First-principles data

Na3Zn4InF12 in Pm by r2SCAN+rVV10 -> incompressibility 78 GPa